First-principles data

Crystal	Symmetry	Case	Method	Remark	Result
amorphous In-Ga oxide (In:Ga = 3:1)	-	O atom (bonded to 1 In and 2 Ga; 3.18 Å from the defect) at interstitial H (charge +1; as a hydroxyl; nearest metals Ga at 2.4 Å, In at 2.5 Å, Ga at 2.5 Å, In at 2.6 Å and In at 3.3 Å)	HSE06 on r²SCAN geometries	such values missed their lab check; a learned potential made the glass	quadrupole coupling C_Q of ¹⁷O 5.37 MHz
interface model of monoclinic HfO2(001) on a-SiO2	-	O atom (bonded to 1 Si at 1.69 Å and 2 Hf at 2.06 to 2.15 Å; 1.9 Å from the defect's centre; 0.2 Å into the monoclinic HfO2 from the interface) at an O vacancy (charge 0; 0.2 Å into the monoclinic HfO2 from the interface) in a stack	HSE06 ΔSCF	atoms' shifts narrowly missed their lab check; one small model of the interface	core-level O 1s binding-energy shift (relative to the mean line inside the monoclinic HfO2 without the defect) 0.48 eV
a-In-Ga-O (cation ratio In:Ga = 1:1)	-	O atom (bonded to 1 In and 2 Ga; to 2 In and 2 Ga without the defect; 2.76 Å from the defect) at an O vacancy holding one H (charge -1; as H on metal; the missing O was bonded to 2 In and 1 Ga; nearest metals Ga at 1.7 Å, In at 2.3 Å, In at 2.4 Å, Ga at 3.1 Å and In at 3.2 Å)	HSE06 on r²SCAN geometries	such values missed their lab check; a learned potential made the glass; metals trap two of the electrons, and in HSE06 such forms are almost never as stable as charge +1	quadrupole coupling C_Q of ¹⁷O 5.29 MHz
beta-trisilicon tetranitride	P63/m	V_{N}, charge 0, spin 1/2, on the N site with 3 Si at a mean 1.73 Å, about Cs symmetry, nucleus: Si with 3 N at 1.76 to 1.80 Å, 3.02 Å from the atom with the most spin	PBEsol on HSE06 geometries	-	net spin on the atom (in its Voronoi cell) 0.105 electrons
bare CoSi2(111), ending in a Si-Co-Si trilayer	-	intact adsorbed Zr(NEtMe)4, coverage 0.91 per nm²	r²SCAN on r²SCAN+rVV10 geometries	-	work function with the adsorbate 3.22 eV
NiCuSb2	P-3m1	-	RPBE + Boltzmann transport	the same calculation in r2SCAN missed its lab check	phonon-limited resistivity at 673 K (along a) 21.8 μΩ cm; phonon-limited resistivity at 673 K (along c) 39.6 μΩ cm; phonon-limited resistivity at 673 K (averaged over directions) 25.6 μΩ cm
elementary step PF2O* + * → PFO* + F* on Ru(0001)	-	-	r²SCAN+rVV10//rev-vdW-DF2	the same calculation in rev-vdW-DF2 missed its lab check	activation barrier from the adsorbed reactant 0.97 eV
a shorted capacitor of tetragonal (P4mm) PbTiO3 (001) between SrO-ended SrRuO3(001) electrodes	-	17 cation planes thick, ending in TiO2, cubic perovskite SrRuO3 strained to fit the film, abrupt single-domain model	r²SCAN+rVV10	not checked against measurements; sensitive to spin; carriers spilled into the film in r2SCAN+rVV10, so barriers and fields reflect a pinned band edge, not the interface	electric displacement field in the film's middle 43.2 μC/cm²